Calculated properties

Compound	System	Method	Remark	Unsigned ¹⁷O QCC (C_Q), avg. of 6 sites [MHz]	min abs(C_Q) of ¹⁷O over 6 sites [MHz]	Unsigned ¹⁷O QCC (C_Q), max. over 6 sites [MHz]	Spread (1 s.d.) in the absolute value of the nuclear quadrupole coupling constant C_Q of ¹⁷O among 6 sites [MHz]
amorphous In-Ga-Zn oxide (In:Ga:Zn = 3:2:1)	O atom (of those within 4 Å) whose 1s level changes most at an O vacancy holding one H (charge +1)	LAK on r2SCAN geometries	such values missed their lab check; a learned potential made the glass; some sites include a lasting rearrangement of the glass	3.72	0.92	5.41	1.99